abstraction reaction GeCl2 + H → GeCl + HCl in the gas phase by ωB97M-V//ωB97X-D3(BJ) → 298 K reaction enthalpy -25.6 kJ/mol, Gibbs free energy of reaction at 100 °C and 1 bar -34.0 kJ/mol, Gibbs free energy of reaction at 200 °C and 1 bar -36.0 kJ/mol, Gibbs free energy of reaction at 300 °C and 1 bar -37.8 kJ/mol, Gibbs free energy of reaction at 400 °C and 1 bar -39.3 kJ/mol
gas-phase reaction MoCl5 + Si(NH2)4 → Mo(NH2)Cl4 + SiCl(NH2)3, second reactant: a molecular model of an amino group; surface modeled: silicon nitride by PW6B95-D3(BJ)//ωB97X-D3(BJ) (remark: not checked against measurements; a lower saddle may exist) → enthalpy of the doublet transition state relative to the separated reactants at 298 K -7.4 kJ/mol